| crystal | method | remark | electron barrier height [eV] | hole barrier height [eV] |
|---|---|---|---|---|
| InAs(110)–Y interface | r²SCAN with HSE06 band edges | this method failed a lab check: a barrier's change between two contacts on one III–V crystal; this method failed a lab check: a barrier's change between two nitrides or other such compounds on Si or Ge | -0.533 | 0.782 |
| Fm-3m Pt(100) on Fm-3m MgSe(100), fit 2 | r²SCAN+rVV10 with HSE06 band edges | this method failed a lab check: a barrier's change between two metals on one substrate | 0.595 | 1.94 |
| hexagonal Co(10-10) on a hexagonal CuI(10-10) substrate | r²SCAN+rVV10 with HSE06 band edges | this method failed a lab check: a barrier's change between two metals on one substrate | 2.07 | 0.519 |
| hexagonal YSi2(11-20) on a BaAgSb(10-10) substrate | r²SCAN+rVV10 with HSE06 band edges | this method failed a lab check: a barrier's change between two metals on one substrate | 0.585 | -0.230 |
| Fm-3m NiSi2(111) on R3m InGaZnO4(11-20) | r²SCAN+rVV10 with HSE06 band edges | this method failed a lab check: a barrier's change between two metals on one substrate | -0.131 | 3.12 |
| AlP(001)–La interface | r²SCAN with HSE06 band edges | this method failed a lab check: a barrier's change between two contacts on one III–V crystal; this method failed a lab check: a barrier's change between two nitrides or other such compounds on Si or Ge | 0.00849 | 2.25 |
| Ti3SiC2(0001) on a SiS2(100) substrate | r²SCAN+rVV10 with HSE06 band edges | this method failed a lab check: a barrier's change between two metals on one substrate | 1.78 | 2.09 |
| In(001) on a CdZnTe2(100) [zincblende (110)] substrate | r²SCAN+rVV10 with HSE06 band edges | this method failed a lab check: a barrier's change between two metals on one substrate | 0.793 | 0.737 |
| TaMoN(001) on a BaTe(100) substrate | r²SCAN+rVV10 with HSE06 band edges | this method failed a lab check: a barrier's change between two metals on one substrate | 0.206 | 1.84 |
| Nb5Si3(110) on a Ca2Al2O5(010) substrate | r²SCAN+rVV10 with HSE06 band edges | this method failed a lab check: a barrier's change between two metals on one substrate | 1.40 | 3.89 |
| Fm-3m Ag(100) on Fm-3m CaS(100), fit 2 | r²SCAN+rVV10 with HSE06 band edges | this method failed a lab check: a barrier's change between two metals on one substrate | 0.993 | 2.40 |
| PdSi(111) on a BP(110) substrate | r²SCAN+rVV10 with HSE06 band edges | this method failed a lab check: a barrier's change between two metals on one substrate | 1.35 | 0.602 |